Within r2SCAN, Ca<sub>3</sub>AlGaAs<sub>4</sub> (space group C2, no. 5) is found to have a crystal density of 3.935 g/cm³, an average nearest-neighbour interatomic distance of 2.609 angstrom, an a of 12.99 angstrom, a lattice constant b of 10.13 angstrom, a lattice parameter c of 6.632 angstrom and a cell angle beta (conventional cell) of 91.11 deg. Within rigid-ion Morse (force field), Sc2SiGeO7 (space group Cm) (-2.25% biaxial strain in the (001) plane) is found to have an energy difference ΔE with respect to the unstrained lattice of 8.400 meV/atom and an avg. in-plane stress (+ = tension) of -5.096 GPa. Within PBEsol+DMFT, MnPdNi<sub>4</sub> (space group F-43m, no. 216) is found to have a largest screened d-shell local moment in the paramagnetic phase of 3.812 μ_B and a maximum instantaneous local moment of a d shell of 3.922 μ_B. Ta<sub>2</sub>Mo (space group P-3m1, no. 164) was studied in HSE06, where its stiffness matrix element C33 equals 273.5 GPa, its stiffness matrix element C44 equals 67.82 GPa, its Poisson's ratio (Hill) equals 0.407, its polycrystalline longitudinal sound velocity equals 4.427 km s⁻¹, its aggregate shear-wave velocity V<sub>S</sub> equals 1.751 km s⁻¹ and its θ<sub>D</sub> from elastic constants equals 229.6 K. Within DD-RSH-CAM, Tl<sub>6</sub>WO<sub>12</sub> (space group R-3, no. 148) is found to have a computed bandgap of 1.75 eV. Within PBEsol, GaScGe2O7 (space group C2) is found to have an electron band mass of 0.37 mₑ. Within r2SCAN, Mg3ZnSTe3 (space group Pmm2) is found to have a direction-averaged hole mass m<sub>h</sub> (harmonic mean) of 0.507 mₑ, a maximum zone-centre vibrational frequency of the computational cell of 325.4 cm^-1 and an excess enthalpy over a mechanical mixture of Pmm2 Mg<sub>4</sub>STe<sub>3</sub> and Pmm2 Zn<sub>4</sub>STe<sub>3</sub> of -14.00 meV/atom. 1T-SnSe<sub>2</sub> (under +1.5% shear between [11-20] and [1-100]) was studied in r2SCAN+D3(BJ), where its min. optical phonon freq. at Γ (imag. as negative) equals 122.0 cm^-1.